Simulation summary

Calculations on the Al(C₂H₅)Br₂ adsorbate on the Al/Sc-terminated Al₃Sc(111) facet with detailed balance with unit sticking on optB88-vdW//rev-vdW-DF2 (remark: the same calculation in rev-vdW-DF2 missed its lab check on binding energies; some starts fell apart, so it may be short-lived) yield a log10 of the desorption rate constant in s⁻¹ (200 °C) of -4.3, a log10 of the desorption rate constant in s⁻¹ (300 °C) of -0.5 and a log10 of the desorption rate constant in s⁻¹ (400 °C) of 2.0.
Calculations on monoclinic P21/c ZrO₂ with 3.12% cation-site Co doping and 1.56% of O sites vacant for charge compensation (stress-free, Zr₃₁CoO₆₃ SQS supercell, one configuration) with r2SCAN+rVV10 yield a density of 5.775 g/cm³ and an effective polar phonon frequency of 348 cm-1.
Calculations on AlHI(a) → AlH(a) + I(a) on the Al-terminated (110) face of Al₃Ti with optB88-vdW//rev-vdW-DF2 (remark: this method puts whole depositions too far uphill) yield a reaction energy (each species adsorbed separately) of 0.17 eV.
Calculations on the reaction PtF2* + H* → PtF* + HF* on Si-terminated PtSi(011) (axes b < a < c) with RPBE//rev-vdW-DF2 (remark: a lower minimum lies just before the saddle; only an estimate, as no saddle converged; further bonds break past the saddle) yield an activation barrier from the separately adsorbed reactants of 0.98 eV.
Calculations on W_{Si} in Si (μ_tot(q = 0) = 2 μB, μ_tot(q = -1) = 1 μB) with DD-r2SCAN + one-dimensional multiphonon theory with HSE06 coupling (remark: such values missed their lab check badly, and real capture can be far faster) yield a direct multiphonon capture cross-section at 300 K (electron capture at charge 0) of 3.6e-15 cm².
Calculations on an O atom (bonded to 3 In and 1 Zn; 2.59 Å from the defect) at an O vacancy holding two H (charge +2; as one H on metal and a hydroxyl; the missing O was bonded to 2 In and 1 Zn; nearest metals In at 2.1 Å, Zn at 2.1 Å, In at 2.2 Å, Ga at 2.9 Å and Zn at 3.4 Å) in amorphous phase of InGaZnO₄ (3 K/ps quench) with DFT (r2SCAN) (remark: such values missed their lab check; a learned potential made the glass) yield a quadrupole coupling C_Q of ¹⁷O of -2.69 MHz and a field-gradient asymmetry η of 0.21.
Calculations on the gas-phase dissociative electron attachment e⁻ + nOctSH → CH2CH2CH2CH2CH2CH2SH + C2H5⁻ (parent molecule: 1-octanethiol) with r2SCAN-D4//ωB97X-D3(BJ) (remark: not checked against measurements) yield a thermochemical threshold energy at 0 K of 3.76 eV.
With collision-limit rate theory on PBE0-D3(BJ)//ωB97X-D3(BJ), we obtain for the gas-phase protolysis Co(tmeda)Cl2 + CH3OH → Co(tmeda)(CH3O)Cl + HCl (tmeda: tetramethylethylenediamine) (remark: the same calculation in ωB97M-V missed its lab check on rates; no saddle was found, and the real rate may be far lower) a log10 of an upper bound on the rate constant in cm³ molecule⁻¹ s⁻¹ (100 °C, high-pressure limit) of -23.6, a log10 of an upper bound on the rate constant in cm³ molecule⁻¹ s⁻¹ (200 °C, high-pressure limit) of -20.7, a log10 of an upper bound on the rate constant in cm³ molecule⁻¹ s⁻¹ (300 °C, high-pressure limit) of -18.8 and a log10 of an upper bound on the rate constant in cm³ molecule⁻¹ s⁻¹ (400 °C, high-pressure limit) of -17.5.
With HISS, we obtain for a regular silicon–oxygen bond near the interface of amorphous SiO₂ deposited on amorphous InGaZnO₄ (model 2) (2.1 Å into the amorphous SiO2 from interface 1, total charge 0, reaction: Si-O + H2 → Si-H + H-O) (remark: one path at one site in one model; may include a change elsewhere in the stack; the reactants have a lower arrangement; not checked against measurements) a forward barrier of 2.59 eV and a reaction energy (final less initial state) of 1.69 eV.
Calculations on the reaction OctPO3H2 → C8H18O3P* + H* (by C-H scission; OctPO3H2 = octylphosphonic acid) on bare W(110) (1.48 nm² cell) with r2SCAN+rVV10 (remark: crowded by its periodic images) yield a Bader charge of the reacting W atom at the transition state of 0.14 e, a Bader charge of the reacting C atom at the transition state of -0.91 e and a Bader charge of the reacting H atom at the transition state of -0.10 e.
With r2SCAN+rVV10, we obtain for Zr impurity replacing Hf at the 180° DW on (010) in the polar o-phase (Pca2_1) of Hf₀.₅Zr₀.₅O₂ (with the tetragonal pattern kept and the polar layers in register, cations ordered in planes that alternate along c, at +1% biaxial strain across the polar axis, charge 0, defect at (0, 0, 0) of the non-polar parent's cell, one defect per 53 Å² of wall) a shortest bond of Zr (at its best place at the wall) of 2.05 Å, a Bader charge of Zr (at its best place at the wall) of 2.69 e, a shortest bond of Zr (in its preferred domain) of 2.05 Å and a Bader charge of Zr (in its preferred domain) of 2.69 e.
Calculations on the product complex of the gas-phase silylation Ta((CH3)3CN)(N(CH3)2)3 + Si2H6 → Ta((CH3)3CN)(N(CH3)2)2(SiH3) + SiH3N(CH3)2 (spin multiplicity 1) with ωB97X-D3(BJ) yield a Ta-N distance (bond that the reaction breaks) of 2.40 Å, a Ta-N Mayer bond order (bond that the reaction breaks) of 0.30, a Si-Si distance (bond that the reaction breaks) of 3.62 Å, a Si-Si Mayer bond order (bond that the reaction breaks) of 0.03, a Ta-Si distance (bond that the reaction forms) of 2.66 Å and a Ta-Si Mayer bond order (bond that the reaction forms) of 0.96.
Calculations on the gas-phase reaction CH3C(O)OH + SiCl(OSiH3)3 → HCl + Si(OSiH3)3(OC(O)(CH3)) (second reactant: a molecular model of a chloride; surface modeled: silica) with PW6B95-D3(BJ)//ωB97X-D3(BJ) (remark: not checked against measurements) yield an activation enthalpy at 298 K (from separated reactants, singlet path) of 59.9 kJ/mol.
With ωB97M-V//ωB97X-D3(BJ), we obtain for gaseous AgF2⁺ (triplet, cation of: silver difluoride) (remark: the singlet is spin-contaminated, so the true gap is probably about twice this; a ground state's spin is unsure) an electronic energy of the singlet relative to the triplet of 0.01 eV.
With r2SCAN+rVV10//rev-vdW-DF2, we obtain for CH₂CCHC(a) → CHCCHC(a) + H(a) on the Ru(0001) facet (remark: not checked against measurements) a reaction energy (each species adsorbed separately) of -0.35 eV.
Calculations on the gas-phase reaction BH2N(C(CH3)(NCH3))(CH3) → BHN(C(CH3)(NCH3))(CH3) + H with r2SCAN+rVV10//PBE0-D3(BJ) (remark: not checked against measurements) yield a reaction enthalpy at 298 K of 342.5 kJ/mol.
Calculations on Hᵢ in CuAl₂ (I4/mcm, tetragonal) (theta-phase crystal structure, 96 atomic sites per supercell) with DFT (r2SCAN) (remark: not checked against measurements) yield a site preference energy (by which it's more stable than H off-centre on a vacant Al site, in the Al-rich limit) of 1.05 eV and a site preference energy (by which it's more stable than H off-centre on a vacant Cu site, in the Al-rich limit) of 0.72 eV.
Calculations on the gas-phase ligand exchange SiH3N(CH3)2 + Zn(C2H5)2 → SiH3CH2CH3 + Zn(N(CH3)2)(C2H5) with transition-state theory with Eckart tunneling on ωB97M-V//ωB97X-D3(BJ) (remark: not checked against measurements) yield a log10 of the rate constant in cm³ molecule⁻¹ s⁻¹ (100 °C, high-pressure limit) of -26.2, a log10 of the rate constant in cm³ molecule⁻¹ s⁻¹ (200 °C, high-pressure limit) of -24.1, a log10 of the rate constant in cm³ molecule⁻¹ s⁻¹ (300 °C, high-pressure limit) of -22.8 and a log10 of the rate constant in cm³ molecule⁻¹ s⁻¹ (400 °C, high-pressure limit) of -21.8.
With r2SCAN with HSE06 band edges, we obtain for Rh_{Si} in GeSi₃ (P-4m2, tetragonal) (chemically ordered alloy, 1c position with a first shell of 4 Si at a mean radius of 2.36 Å) (remark: this method missed its lab check) a highest stable charge of 1 e and a lowest stable charge of -1 e.
Calculations on the vapor-phase conversion of AlCl₃ and Si₂H₆ into AlHCl₂ and SiH₃SiH₂Cl by exchange of ligands with CCSD(T)//ωB97X-D3(BJ) (remark: not checked against measurements) yield a reaction enthalpy at 298 K of 63.1 kJ/mol.
Calculations on the cubic stacking inclusion, four layers thick, on (0001) in AlN (P6₃mc, hexagonal) (for the pair of interfaces, repeat distance 55 Å) with HSE06 on r2SCAN geometries (remark: not checked against measurements) yield a calculated band gap narrowing of 1.106 eV, a valence band edge relative to the perfect crystal's of 0.181 eV, a conduction band edge relative to the perfect crystal's of -0.926 eV and a calculated band gap without the fault of 5.596 eV.
Calculations on Mg_{Co} in CoSi₂ (Fm-3m, cubic) (rich conditions defined by equilibrium with the elemental solids or by vacancy formation energies falling to zero, other intermetallic or compound phases disregarded) with RPBE on r2SCAN geometries (remark: not checked against measurements) yield a solution energy (Co-rich, Mg from bulk Mg) of 3.51 eV and a solution energy (Si-rich, Mg from bulk Mg) of 2.27 eV.
Calculations on hydroxylated α-Al₂O₃(0001) (15.3 bridging OH per nm²) with adsorbed NO₂ (undissociated, 0.73 molecules/nm²) with r2SCAN+rVV10 (remark: not checked against measurements) yield an adsorption energy (negative if bound) of -0.37 eV.
With PBEsol + a Boltzmann size-effect model, we obtain for α-Ti (P63/mmc) ((10-10) top surface, current along [-12-10], single crystal with fully diffuse surfaces) (remark: not checked against measurements; the lattice has imaginary phonons at 295 K in one or more functionals) a square-wire resistivity at 295 K (5 nm wide) of 71.8 μΩ cm, a square-wire resistivity at 295 K (10 nm wide) of 59.8 μΩ cm and a square-wire resistivity at 295 K (20 nm wide) of 54.1 μΩ cm.